Calculations on SrAl2ThO6 (strontium aluminum thorium oxide) (I4/mmm) (ion: H, by: interstitial) with the learned potential PET-MAD (on structures that it relaxed and DFT didn't) yield a migration barrier for interstitial H, by a learned potential of 0.35 eV and a migration barrier for interstitial H in all three directions, by a learned potential of 0.58 eV.